{"compound": "Zn2STe", "space_group": "P3m1", "method": "PBEsol", "cell volume per atom [Å3/atom]": 23.5}